HSE06 ΔSCF on r2SCAN+rVV10 geometries gives a surface As atom (bonded to 3 In, and to W of the adsorbate; 0.4 Å below the adsorbate-free surface's top heavy atom) beside the adsorbed product of the step WF6 → WF5* + F* on clean (110) surface of InAs (θ = 0.64 nm⁻²) (remark: its lab check passed, but had no case like this; its calibration, in a metal, may not carry over; the product may have lower forms; less sure, as electrons probably drifted into a level that the hole pulls down) an As 3d5/2 BE (vs. E<sub>vac</sub> of the adsorbate-free surface, one-point calibration to experiment) of 45.77 eV. HSE06 ΔSCF on r2SCAN+rVV10 geometries predicts that a surface As atom (bonded to 2 Ga and In, and to F of the adsorbate; 0.6 Å below the adsorbate-free surface's top heavy atom) beside reacted XeF2 (split into Xe (with no bond to the surface), F (on Ga) and F (on As)) on bare In0.5Ga0.5As(110) (coverage 0.69 per nm²) (remark: its lab check passed, but had no case like this; the alloy is an ordered stand-in; its calibration, in a metal, may not carry over; other products may be lower) has an As 3d5/2 BE (vs. E<sub>vac</sub> of the adsorbate-free surface, one-point calibration to experiment) of 46.99 eV. RPBE ΔSCF on r2SCAN+rVV10 geometries gives an As atom (bonded to 3 H, and to Pt of the surface) of intact adsorbed AsH3 on uncovered (111) face of platinum (θ = 0.94 nm⁻²) (remark: its lab check passed, but had no case like this; its calibration, in a metal, may not carry over; at best metastable, as a reacted form is lower) an As 3d5/2 core-level binding energy (CLBE, Fermi-level reference, aligned to one measured peak) of 42.58 eV.